Crystal  Symmetry  System  Method  Remark  Result  experiment
ε-Ti2N  P42/mnm  -  DFT-PBE  -  unit cell dimension a 4.955 Å; lattice parameter c 3.035 Å; calculated density 4.892 g/cm³; nearest-neighbor distance averaged over all atoms 2.080 Å; shortest Ti–neighbor distance in the first coordination shell 2.080 Å; longest Ti bond length in the first coordination shell 2.080 Å  a = 4.946, c = 3.03 Å (β, TiO2 type), density = 4.913 g/cm³ (X-ray density)
hexagonal PrMn₃NiC  P6/mmm  -  DFT-PBE  -  unit cell dimension a 5.216 Å; lattice parameter c 6.916 Å  -
tetragonal SrFe₂HfO₆  P4/mmm  -  DFT-PBEsol  -  net magnetic moment μ 0.45 Bohr magnetons per atom  -
monoclinic Sc₅AlN₆  C2/m  -  DFT-PBEsol  -  enthalpy of formation -1.89 eV atom⁻¹  -
H2S  P42nm  -  r2SCAN+D3(BJ)  -  electron effective mass 0.75 m0  -
monoclinic ZrWSe₄  P2/m  -  rev-vdW-DF2  -  volume per atom 22.1 Å³ per atom  -
orthorhombic YCuTi₂O₆  Pmn2₁  -  DFT-r2SCAN  -  computed E_gap 0.77 eV  -
orthorhombic In₂B₄N₃P₃  Amm2  -  PBEsol+D3(BJ)  -  computed smallest valence-to-conduction band gap at the same k-point 0.631 eV  -
TaSn₃Se₈  -  atomically thin sheet, +3% equibiaxial in-plane strain  DFT-r2SCAN  -  electron work function 5.84 eV  -
HfP2S6  Fdd2  -0.5% biaxial strain in the (001) plane  TPSS  doubtful  electron effective mass 1.87 m0  -
Rb2Ca2Cl5Br  Cmmm  -  DFT-PBEsol  -  calculated density 2.713 g/cm³; nearest-neighbor distance averaged over all atoms 2.861 Å; unit cell dimension a 10.64 Å; unit-cell parameter b 11.00 Å; lattice parameter c 5.315 Å; mean distance d_avg of the 12 nearest atoms from the Rb site 3.805 Å  -
hexagonal TaAs  P6̄m2  (0001) plane strained biaxially by -3%  DFT-PBE  -  min. optical phonon freq. at Γ (imag. as negative) 239.3 cm-1  -
GaVO4  Pmc21  -3% biaxial strain in the (001) plane  DFT-PBE  -  strain energy Es 14.29 meV/atom; average in-plane stress (tensile positive) -6.562 GPa  -
orthorhombic Pd₃Ag₃Sn₂  Pmm2  under +2.25% shear between [010] and [100]  DFT-PBEsol  -  computed E_gap 0.00 eV  -
orthorhombic SrAl₂ZrO₆  Imm2  under biaxial strain of +1.6% in the (001) plane, other dimensions fixed  MACE-MPA-0 (machine-learned potential)  -  strain energy Es 5.986 meV/atom; average in-plane stress (tensile positive) 5.412 GPa  -
In2AlAs3  I-4m2  -  PET-MAD-S 1.6 (machine-learned potential)  -  volume per atom 26.4 Å³ per atom  -